Calculated properties

With r2SCAN+rVV10, we obtain for the band of the antisymmetric Si-O stretch of O bonded to two Si (one mode per cell) at the reacting site after the step O-H* + SiMe2(NMe2)2 → O-SiMe(NMe2)2* + CH4 on hydroxylated (101) face of α-cristobalite SiO2 with 4.9 OH nm⁻² present as single silanols (in-plane cell area of 1.6 nm²) (remark: such values missed their lab check in r2SCAN+rVV10; the product may have lower forms) a harmonic wavenumber of 1125 cm-1.